{"compound": "substrate-free Hf0.5Zr0.5O2 film 6 cation layers thick, cut parallel to the (101) plane of the tetragonal P42/nmc crystal", "system": "indexed on a 3.6 × 3.6 × 5.2 Å cell, Hf and Zr in alternate planes, with 2 H2O taken up on each face, doped with 2 Y for Hf and 1 O vacancy per 45 Å² cell, dopants in the outermost cation layer at the face with the higher vacuum level before doping", "method": "r²SCAN on r²SCAN+rVV10 geometries", "remark": "not checked against measurements; sensitive to the arrangement of H", "dopant-induced change in the vacuum energy difference across the slab (surface with higher E_vac before doping minus the opposite surface) [eV]": -1.64}
{"compound": "freestanding (111)-oriented ZrO2 thin film 6 cation layers thick, cut from the ferroelectric orthorhombic Pca2_1 phase", "system": "polar axis c, with 1 × (OH⁻ added on the positive face and H⁺ added on the negative face), doped with 1 La for Zr and 1 interstitial H per 46 Å² cell, dopants in the outermost cation layer at the polarization's negative face", "method": "r²SCAN+rVV10", "remark": "not checked against measurements; sensitive to the arrangement of H", "change in the vacuum level difference across the slab relative to the undoped slab (positively polarised face minus negatively polarised face) [eV]": 1.00}